GeZrF$_6$ (space group Cmme) was studied in PBEsol, where its formation energy equals -3.11 eV per atom. MgZn$_2$HgSTe$_3$ (space group Pm) was studied in r²SCAN+rVV10 (remark: doubtful: it includes the strain energy of another functional's geometry), where its formation energy equals -0.62 eV per atom. Within SG4, Ag$_8$Cu (space group P-3m1) is found to have a formation energy of 0.03 eV per atom. Ga5Sb2AsSe3 (space group Pmm2) was studied in r2SCAN, where its formation energy equals -0.45 eV per atom. Within SOGGA11, InGa$_2$AlAs$_4$ (space group P-42m) is found to have a formation energy of -0.31 eV per atom. Within rMS-RPBEl, Hf$_2$Pt$_3$SSe$_9$ (space group Cm) (remark: doubtful: it includes the strain energy of another functional's geometry) is found to have a formation energy of -0.68 eV per atom. Fe$_5$GaSn$_2$ (space group I4/mmm) was studied in PBEsol, where its formation energy equals 0.10 eV per atom. ZnWO$_4$ (space group C2) was studied in WC (remark: doubtful: it includes the strain energy of another functional's geometry), where its formation energy equals -1.90 eV per atom. As measured, ZnWO4 (sanmartinite, P2/c) has a formation enthalpy of -294.6 kcal/mol (298 K). C$_2$H$_4$N$_2$NiS$_4$ (space group P2$_1$/c) was studied in N12 (remark: doubtful: it includes the strain energy of another functional's geometry), where its formation energy equals -0.13 eV per atom. Within PET-OMat-S (machine-learned potential), Ta$_4$ReWTiMn (space group Pmm2) is found to have a formation energy of -0.18 eV per atom. Within r2SCAN, a two-dimensional crystal of NpSO$_5$ is found to have a formation energy of -2.20 eV per atom. Within PET-OMat-S (machine-learned potential), CrGaAl$_2$ (space group I4/mmm) is found to have a formation energy of -0.11 eV per atom. LaYTa2O8 (space group P2) was studied in r2SCAN, where its formation energy equals -3.57 eV per atom. Within rVV10, C$_6$H$_{12}$N$_2$O$_4$ (space group P-1) is found to have a formation energy of -0.54 eV per atom. L21 MnPd$_2$Sn was studied in HSE06 (remark: doubtful: it includes the strain energy of another functional's geometry), where its formation energy equals -0.75 eV per atom. CaPdIn$_6$ (space group P4/mmm) was studied in HSE06 (remark: doubtful: it includes the strain energy of another functional's geometry), where its formation energy equals -0.36 eV per atom. CaVNO$_2$ (space group I4/mcm) was studied in HSE06 (remark: doubtful: it includes the strain energy of another functional's geometry), where its formation energy equals -2.06 eV per atom. Ge$_3$S$_4$Te$_2$ (space group P-3m1) was studied in PET-MAD-S 1.6 (machine-learned potential) (remark: doubtful: it includes the strain energy of another functional's geometry), where its formation energy equals -0.12 eV per atom. Within PBEsol, Sn$_3$ZnS$_4$ (space group R-3m) is found to have a formation energy of -0.45 eV per atom. Within PET-OMat-S (machine-learned potential), ZrCrSb (space group Pnma) is found to have a formation energy of -0.26 eV per atom. Within r2SCAN, MgZn4SSe4 (space group I-4m2) is found to have a formation energy of -0.98 eV per atom. Ni3Cu3Sn2 (space group Pmmm) was studied in TM (remark: doubtful: it includes the strain energy of another functional's geometry), where its formation energy equals -0.16 eV per atom. Within OFR2, TaRu$_4$NiAl$_2$ (space group R-3m) (remark: doubtful: it includes the strain energy of another functional's geometry) is found to have a formation energy of -0.47 eV per atom. Within PBEsol, TaMoSi$_2$C$_4$ (space group P3m1) is found to have a formation energy of 0.14 eV per atom. Within PET-OMat-S (machine-learned potential), Pb$_2$Hg$_3$ZnS$_6$ (space group P3m1) is found to have a formation energy of -0.28 eV per atom. Within r2SCAN, MgCd5Te6 (space group P3m1) is found to have a formation energy of -0.64 eV per atom. V$_2$RhS$_4$Se$_2$ (space group P3m1) was studied in r²SCAN+rVV10, where its formation energy equals -0.76 eV per atom. Cu$_3$AuZn (space group C2/c) was studied in PBEsol, where its formation energy equals -0.08 eV per atom. Within RPA@r²SCAN, Ta2NbAl5 (space group I4/mmm) is found to have a formation energy of -0.33 eV per atom. Within PBEsol, HgCrF$_6$ (space group R-3) is found to have a formation energy of -2.05 eV per atom. NaLiLuSbS4 (space group P2/m) was studied in PBEsol, where its formation energy equals -1.28 eV per atom. Within optB88-vdW, Y$_4$PtGa$_3$ (space group Imm2) (remark: doubtful: it includes the strain energy of another functional's geometry) is found to have a formation energy of -0.85 eV per atom.